Simulation summary

compound & symmetry & case & functional & B-F-Si angle [°] \\
\hline
4H-SiC & P63mc & B on C's site next to interstitial F, 4H polytype, charge 0, Cs symmetry, atom: the defect's F, with 1 B and 1 Si as neighbours & r2SCAN & 145 \\